DFT results

## the transition state of the gas-phase ligand exchange SiHF3 + SiH4 → SiH2F2 + SiH3F, singlet path
ωB97X-D3(BJ) results
breaking Si–F bond length: 1.84 angstrom
breaking-bond Si-F MBO: 0.58
breaking Si–H bond length: 1.68 angstrom
breaking-bond Si-H MBO: 0.46
d(Si–H) of the forming bond: 1.61 angstrom
MBO of the forming Si–H bond: 0.51

## gas-phase ligand exchange SiF4 + Al(N(CH3)2)3 → SiF3N(CH3)2 + Al(N(CH3)2)2F
ωB97X-D3(BJ) results
distance between the Si and F atoms of the reacting bond in the first reactant: 1.57 angstrom
first-reactant Mayer bond order for the Si–F bond that undergoes reaction: 1.20
atomic charge of Si in the first reactant from Hirshfeld population analysis: 0.69 e
second reactant's reacting Al–N bond length: 1.78 angstrom
Al-N Mayer BO (reacting bond, reactant 2): 1.11
Al Hirshfeld charge (reactant 2): 0.58 e